Simulation summary

A neutral vanadium interstitial in Ag₃Mn₃VSe₈ (space group R3̄m, rhombohedral) (supercell of 30 atoms) was studied in DFT (r2SCAN), where its maximum host-atom displacement Δr_max equals 0.165 Å.

Within DFT-PBEsol, the neutral Znᵢ defect in CdHg₄ZnS₆ (space group Cm, monoclinic) (supercell of 36 atoms) is found to have a maximum host-atom displacement Δr_max of 0.252 Å.

Within DFT (r2SCAN), the neutral Hᵢ defect in Cs₂Au₂SnS₄ (space group Fddd, orthorhombic) (supercell of 36 atoms) is found to have a maximum host-atom displacement Δr_max of 0.514 Å.

The neutral Pb_Se defect (site 2 of 3) in Na₂PbGeSe₄ (space group Cm, monoclinic) (supercell of 32 atoms) was studied in DFT (r2SCAN), where its maximum host-atom displacement Δr_max equals 0.674 Å.

Within hybrid DFT (HSE06), the neutral Arᵢ defect in Cs₂SrCdAs₂ (space group P4̄m2, tetragonal) (supercell of 48 atoms) is found to have a maximum host-atom displacement Δr_max of 0.434 Å.

Within r²SCAN+D3(BJ), the neutral Xeᵢ defect in Ga₂AlTe₃ (space group C2/m, monoclinic) (supercell of 36 atoms) is found to have a maximum host-atom displacement Δr_max of 1.398 Å.

The neutral Oᵢ defect in ScTiO (space group P4/nmm, tetragonal) (supercell of 24 atoms) was studied in DFT (r2SCAN), where its maximum host-atom displacement Δr_max equals 0.237 Å.

Within DFT (r2SCAN), a neutral S interstitial in PbCd5S6 (space group Pm) (24-atom cell) is found to have a maximum host-atom displacement Δr_max of 0.327 Å.

A neutral vanadium interstitial in InMnVF₆ (space group P312, trigonal) (supercell of 27 atoms) was studied in DFT (r2SCAN), where its maximum host-atom displacement Δr_max equals 0.423 Å.

A neutral Cs interstitial in Cs2HgF6 (space group Fm-3m) (36-atom cell) was studied in DFT-PBEsol, where its maximum host-atom displacement Δr_max equals 0.686 Å.

Within DFT (r2SCAN), a neutral Ru vacancy in La2Ru2Al (space group Immm) (35-atom cell) is found to have a maximum host-atom displacement Δr_max of 0.258 Å.

The neutral V_Sc defect (site 2 of 3) in Sc₆Cu₂O (space group P2₁/c, monoclinic) (supercell of 36 atoms) was studied in DFT (r2SCAN), where its maximum host-atom displacement Δr_max equals 0.241 Å.

The neutral Nᵢ defect in VW₃CN₃ (space group P3m1, trigonal) (supercell of 32 atoms) was studied in DFT (r2SCAN), where its maximum host-atom displacement Δr_max equals 0.663 Å.

Within DFT (r2SCAN), the neutral Znᵢ defect in ordered ZnSe₀.₈Te₀.₂ (space group Imm2, orthorhombic) (supercell of 30 atoms) is found to have a maximum host-atom displacement Δr_max of 0.181 Å.

Within DFT (r2SCAN), the neutral V_Cl defect in RbLiTeCl₆ (space group P312, trigonal) (supercell of 27 atoms) is found to have a maximum host-atom displacement Δr_max of 0.433 Å.

The neutral Seᵢ defect in ordered Sb₂S₀.₅Se₀.₅Te₂ (space group R3m, rhombohedral) (supercell of 40 atoms) was studied in r²SCAN+D3(BJ), where its maximum host-atom displacement Δr_max equals 0.297 Å.